At the r²SCAN level, S substituting for Al at the coincidence interface of Al-terminated θ-CuAl2(001) with Ta-terminated WC-type TaN(0001) (one solute atom per 1.08 nm², matched at 3:15 surface cells, rotated by 15°, TaN strained by 0.1% and -3.7%) (remark: not checked against measurements; an idealized interface, with no sites tried inside the TaN) shows a segregation energy at the most stable site, relative to a substitutional site in bulk CuAl2 (negative = favorable segregation) of -0.78 eV.

According to GGA-PBEsol, Ag replacing Al at the (211) twin in θ CuAl2 (solute coverage of one atom per 0.74 nm²) (remark: not checked against measurements) has a segregation energy at the most stable site, relative to a substitutional site in bulk CuAl2 (negative = favorable segregation) of -0.36 eV.